Simulation summary

bromellite (BeO), point defect H(O)
functional: DD-RSH-CAM
nearest-neighbor H-Be distance (charge state +1): 1.80 Å
off-centre displacement of the H atom at charge +1: 0.03 Å
nearest-neighbor H-Be distance (charge state -1): 1.37 Å
off-centre displacement of the H atom at charge -1: 1.70 Å